Task: estimate the BEEF-vdW, on RPBE's structures result for the (0001) surface of NaTi3O2N2 [R-3m] (slab: large).
Answer: adsorption energy of CO by BEEF-vdW -0.51 eV

Q: What does BEEF-vdW, on RPBE's structures give for a (111)-oriented ZrTaBC surface [#63] (slab: large)?
A: The adsorption energy of CO by BEEF-vdW is -1.75 eV.

Task: estimate the BEEF-vdW, on RPBE's structures result for a (001)-oriented NaNb4O5Cl surface [#123].
Answer: adsorption energy of CO by BEEF-vdW -0.87 eV

Task: estimate the BEEF-vdW, on RPBE's structures result for a (0001)-oriented ZrTa2Ga2C2 surface [#194] (slab: large).
Answer: adsorption energy of CO by BEEF-vdW -0.61 eV